First-principles data

MACE-MPA-0 (machine-learned potential) gives InGaN2 in I-42d a formation energy of -0.2 eV per atom. r²SCAN+D3(BJ) predicts that Ta2O5 in Pmmn, no. 59 (remark: doubtful: it includes the strain energy of another functional's geometry) has a formation energy of -3.1 eV per atom. As measured, Ta2O5 (phase not stated) has a formation enthalpy of -489 kcal/mol (298 K).